First-principles data

Within RPBE, a (0001) slab of HfMn<sub>6</sub>Ge<sub>6</sub> [P6/mmm] is found to have a surface energy γ of 1.4 J m⁻².